First-principles data

Compound, Symmetry, Method, Result
Rh5CuGa6, Immm, r2SCAN, shear modulus 41.2 GPa; Young's modulus 115 GPa; Poisson ratio 0.40; density 10.2 g/cm³; hydrostatic bulk modulus 191 GPa; universal anisotropy index 6.4
MnP2O7, P-1, r2SCAN+U, other spins edge below the valence band top 0.10 eV; other spins edge above the conduction band bottom 0.80 eV